Within DFT-HSE06, V_O in low-density a-InGaZnO4 (5.24 g/cm³) (avg. of 4 O sites, NN = 1 In + 1 Ga + 1 Zn) (remark: a learned potential made the glass; not checked against measurements; the RPA puts such levels lower in energy) is found to have a (2+/0) charge transition level below the CBM of 0.60 eV, a position of the +2/0 charge-state transition below the conduction band bottom, once each charge state has taken any downhill hop of 0.24 eV and a +2/0 thermodynamic charge-state transition level below the conduction band minimum, one site for both charges of 0.60 eV.